DFT results

| Formula | Space group | Case | Theory | Extinction ratio of the wire grid at 365 nm [dB] | Wire-grid polarizer transmittance at 365 nm [%] |
|---|---|---|---|---|---|
| CuCr<sub>5</sub>S<sub>8</sub> | F-43m | - | Meep, on r²SCAN | 21.0 | 68 |
| Cu<sub>2</sub>CdO<sub>4</sub> | I4<sub>1</sub>/a | gap: G0W0, wavelength: 365, period: 100, width: 30, height: 150 | Meep, on r²SCAN+U with the gap of G0W0@r²SCAN | 34.9 | 63 |